Relaxed structures from a DFT study of the reaction AlH3(N(CH3)3)* → AlH2(N(CH3)3)* + H* on Ru(0001) precovered with 9.8 O per nm²

They can include metastable forms and reference structures, such as a clean host or a free molecule. Learned potentials proposed many of the starting structures, and made any amorphous part.

A slab (O10Ru64), relaxed in rev-vdW-DF2 with the first 32 atoms held:
74
Lattice="10.8425 0 0 -5.4212 9.3898 0 0 0 25" pbc="T T F"
Ru 0 1.565 6
Ru 2.711 1.565 6
Ru 5.421 1.565 6
Ru 8.132 1.565 6
Ru -1.355 3.912 6
Ru 1.355 3.912 6
Ru 4.066 3.912 6
Ru 6.777 3.912 6
Ru -2.711 6.26 6
Ru 0 6.26 6
Ru 2.711 6.26 6
Ru 5.421 6.26 6
Ru -4.066 8.607 6
Ru -1.355 8.607 6
Ru 1.355 8.607 6
Ru 4.066 8.607 6
Ru 1.355 0.783 8.138
Ru 4.066 0.783 8.138
Ru 6.777 0.783 8.138
Ru 9.487 0.783 8.138
Ru 0 3.13 8.138
Ru 2.711 3.13 8.138
Ru 5.421 3.13 8.138
Ru 8.132 3.13 8.138
Ru -1.355 5.477 8.138
Ru 1.355 5.477 8.138
Ru 4.066 5.477 8.138
Ru 6.777 5.477 8.138
Ru -2.711 7.825 8.138
Ru 0 7.825 8.138
Ru 2.711 7.825 8.138
Ru 5.421 7.825 8.138
Ru 0.015 1.581 10.264
Ru 2.695 1.58 10.263
Ru 5.425 1.563 10.27
Ru 8.127 1.566 10.271
Ru -1.337 3.922 10.263
Ru 1.356 3.912 10.327
Ru 4.045 3.918 10.262
Ru 6.776 3.903 10.261
Ru 0.001 6.24 10.263
Ru 2.705 6.239 10.263
Ru -2.693 6.25 10.268
Ru 5.405 6.256 10.27
Ru -4.07 8.623 10.27
Ru -1.347 8.613 10.261
Ru 1.352 8.611 10.271
Ru 4.055 8.614 10.262
Ru 6.776 5.549 12.31
Ru -2.772 7.79 12.311
Ru 5.477 7.793 12.31
Ru 1.351 0.719 12.41
Ru 4.111 0.709 12.419
Ru 9.441 0.705 12.414
Ru 5.507 3.128 12.419
Ru 8.041 3.132 12.415
Ru -1.411 5.507 12.412
Ru 4.119 5.51 12.409
Ru -0.047 7.901 12.415
Ru 2.755 7.903 12.413
Ru -0.019 3.117 12.507
Ru 2.727 3.12 12.502
Ru 1.356 5.499 12.507
Ru 6.769 0.784 12.648
O -0.044 1.436 13.653
O 2.751 1.437 13.652
O -1.485 3.936 13.654
O 1.354 3.912 13.719
O 4.196 3.94 13.652
O -0.087 6.359 13.652
O 2.8 6.361 13.652
O 6.776 2.45 13.826
O -0.091 9.338 13.828
O 2.794 9.341 13.822
